Simulation summary

## YbZn₂Sb₂ (space group P-3m1, No. 164), using the YbMg₂Sb₂ cell parameters
GGA-PBEsol results
incompressibility: 29 GPa